| crystal | space group | theory | remark | result |
|---|---|---|---|---|
| InPO4 | I41/amd | r2SCAN+rVV10 | - | reciprocal of the direction-averaged inverse hole effective mass 4.617 mₑ |
| Cd₃Mg₂STe₄ | R3m | DFT-r2SCAN | - | reciprocal of the direction-averaged inverse hole effective mass 0.338 mₑ |
| KRbCaZn₂Se₄ | Cm | DFT-r2SCAN | doubtful | reciprocal of the direction-averaged inverse hole effective mass 0.806 mₑ |
| AgAuS | P21/m | rVV10 | doubtful | reciprocal of the direction-averaged inverse hole effective mass 0.228 mₑ |
| Pt3S4TeSe | Cm | MS-B86bl | doubtful | reciprocal of the direction-averaged inverse hole effective mass 0.332 mₑ |
| ScTaO₄ | C2/m | DFT-PBEsol | - | reciprocal of the direction-averaged inverse hole effective mass 6.943 mₑ; arithmetic mean of the Voigt and Reuss shear moduli 55.16 GPa; polycrystalline Young's modulus (Hill) 149.7 GPa; Poisson's ratio (Voigt–Reuss–Hill average) 0.356; polycrystalline longitudinal sound velocity 6.467 km s⁻¹ |
| Na2CaO2 | P-3m1 | HLE16 | doubtful | reciprocal of the direction-averaged inverse hole effective mass 3.934 mₑ |
| ordered Ge₂.₅Sn₀.₅N₄ | R-3m | DFT-PBEsol | doubtful | reciprocal of the direction-averaged inverse hole effective mass 0.810 mₑ |
| Cs₂Mg₂PSb | P4mm | DFT-r2SCAN | - | reciprocal of the direction-averaged inverse hole effective mass 0.648 mₑ |
| Pb₂ZnO₂Br₂ | C2/m | DFT (LDA) | - | reciprocal of the direction-averaged inverse hole effective mass 0.774 mₑ |
| Ag2SrI4 | C2/m | DFT (LDA) | - | reciprocal of the direction-averaged inverse hole effective mass 0.515 mₑ |
| Ba₂Sr₂SSe₃ | Pmmm | r2SCAN+D3(BJ)-ATM | - | reciprocal of the direction-averaged inverse hole effective mass 0.528 mₑ; frequency of the highest optical mode at Γ in the computed cell 217.3 cm⁻¹; alloy formation enthalpy from the Pmmm parent compounds Ba₄SSe₃ and Sr₄SSe₃ 27.44 meV atom⁻¹ |